Compound, Space group, Case, Functional, Remark, Result
monoclinic ordered WS1.25Te0.75, "Cm, monoclinic", biaxially strained by -2.4% in the (100) plane, PBE+D3(BJ), -, "hole mass (harmonic mean over directions) 1.369 m_e; energy relative to the unstrained cell 17.40 meV/atom; mean in-plane stress, positive in tension -6.019 GPa"
GeF2, P212121, -, rev-vdW-DF2, -, hole mass (harmonic mean over directions) 2.438 m_e
monoclinic Y2Tl2S3O, "Pm, monoclinic", biaxially strained by +2% in the (001) plane, r2SCAN+rVV10, -, hole mass (harmonic mean over directions) 0.441 m_e
trigonal Si6GeC5, "P31m, trigonal", biaxially strained by -1% in the (0001) plane, DFT (PBE), -, "hole mass (harmonic mean over directions) 0.540 m_e; energy relative to the unstrained cell 3.975 meV/atom; mean in-plane stress, positive in tension -4.831 GPa"
In3P2As, I-4m2, -, DFT (LDA), doubtful: the gap is so narrow that the bands may be inverted, hole mass (harmonic mean over directions) 0.058 m_e
orthorhombic B3N2P, "Imm2, orthorhombic", -0.8% uniaxial deformation along [100], DFT (PBE), doubtful, hole mass (harmonic mean over directions) 0.354 m_e
cubic In4ZnMgO8, "F-43m, cubic", -, PW91, doubtful, hole mass (harmonic mean over directions) 1.706 m_e
monoclinic AsGaSc2N4, "Pm, monoclinic", -, DFT (LDA), -, hole mass (harmonic mean over directions) 1.227 m_e
rhombohedral MgB2ZrO6, "R-3, rhombohedral", biaxially strained by -2.25% in the (0001) plane, DFT (PBE), -, "hole mass (harmonic mean over directions) 2.387 m_e; energy relative to the unstrained cell 10.46 meV/atom; mean in-plane stress, positive in tension -7.427 GPa"
InSc3O6, Pm, at 2 GPa, rev-vdW-DF2, doubtful, hole mass (harmonic mean over directions) 1.337 m_e
SnSi2O6, C222, at 4 GPa, DFT (PBE), doubtful, hole mass (harmonic mean over directions) 1.789 m_e
K5SnAs3, P21/c, +0.5% biaxial strain in the (001) plane, mBJ, doubtful, hole mass (harmonic mean over directions) 1.167 m_e
ScCdInO4, Imma, +1.5% uniaxial strain along [100], DFT (r2SCAN), -, hole mass (harmonic mean over directions) 2.363 m_e
tetragonal Ti3Sr2BaO9, "P4/mmm, tetragonal", -, r2SCAN+rVV10, doubtful, hole mass (harmonic mean over directions) 1.182 m_e
HfTi3O8, C222, "+2.25% uniaxial strain along [100], other dimensions held", DFT (LDA), doubtful, hole mass (harmonic mean over directions) 2.225 m_e
rhombohedral Ga5P2As2Sb, "R3m, rhombohedral", -, DFT (r2SCAN), doubtful: the gap is so narrow that the bands may be inverted, hole mass (harmonic mean over directions) 0.176 m_e
ordered W0.25Mo0.75S2, -, "sheet, uniaxially strained by +4.5% along a shortest lattice vector, transverse dimensions unchanged", GLLB-SC, -, hole mass (harmonic mean over directions) 1.590 m_e
Cs2LiIrC6N6, Fm-3m, +3.6% biaxial strain in the (001) plane, DFT (PBEsol), doubtful, hole mass (harmonic mean over directions) 2.280 m_e
tetragonal ordered Cd0.5Zn0.5Se, "P-4m2, tetragonal", -, r2SCAN+rVV10, -, hole mass (harmonic mean over directions) 0.248 m_e
Zn2SiO4, I-42d, +1.2% uniaxial strain along [001], DFT (PBE), doubtful, hole mass (harmonic mean over directions) 3.020 m_e
trigonal Hf2GeO6, "P-3m1, trigonal", -, DFT (r2SCAN), -, hole mass (harmonic mean over directions) 0.984 m_e
orthorhombic Mg7S6Se, "Imm2, orthorhombic", -, DFT (PBEsol), -, hole mass (harmonic mean over directions) 0.799 m_e
Ge2HfSiN4O2, P1, +2% uniaxial strain along [010], GLLB-SC, -, hole mass (harmonic mean over directions) 2.902 m_e
tetragonal BiBaS2F, "P4/nmm, tetragonal", -, LDA (VWN), -, hole mass (harmonic mean over directions) 0.906 m_e
tetragonal SnTiPb2O6, "P4/mmm, tetragonal", -, PBEsol+U, -, hole mass (harmonic mean over directions) 0.492 m_e
orthorhombic WHfO5, "Pmc21, orthorhombic", lattice parameters set to TiWO5 values, DFT (r2SCAN), doubtful, hole mass (harmonic mean over directions) 4.205 m_e
rhombohedral ordered In1.5Al0.5O3, "R3, rhombohedral", biaxially strained by +1.6% in the (0001) plane, DFT (LDA), -, hole mass (harmonic mean over directions) 2.751 m_e
monoclinic TiGe2O6, "C2, monoclinic", +3% uniaxial deformation along [001], DFT (PBEsol), doubtful, hole mass (harmonic mean over directions) 4.648 m_e
monoclinic SnGeSiTe6, "Cc, monoclinic", -, DFT (r2SCAN), -, hole mass (harmonic mean over directions) 0.520 m_e
tetragonal CSiO4, "I41md, tetragonal", +2.4% uniaxial deformation along [110], DFT (PBEsol), -, "hole mass (harmonic mean over directions) 2.328 m_e; energy relative to the unstrained cell 1.539 meV/atom; uniaxial stress, positive in tension 2.391 GPa"
hexagonal AlAgO2, "P63/mmc, hexagonal", biaxially strained by +1.5% in the (0001) plane, PBEsol+D3(BJ), doubtful, hole mass (harmonic mean over directions) 2.260 m_e
trigonal ordered Ga0.5Al0.5Sb, "P3m1, trigonal", -, DFT (PBE), doubtful: the gap is so narrow that the bands may be inverted, hole mass (harmonic mean over directions) 0.053 m_e